Computed values

amorphous Si53Al47 oxide / r2SCAN+rVV10 (remark: a learned potential made the glass) / Cahill-Pohl minimum thermal conductivity at room temperature: 1.1 W/mK / Cahill–Pohl κ_min(T → ∞): 1.3 W/mK / longitudinal sound velocity vl: 6.26 km/s / shear-wave velocity VS: 3.61 km/s